DFT (r2SCAN) run on Ta3SiB4 [P-6m2], dilute Hf solute finished: heat of solution of Hf on Ta's site = -2.27 eV, heat of solution of Hf on Ta's site at saturation = 0.02 eV, change of volume by one atom of Hf on Ta's site = 2.1 Å³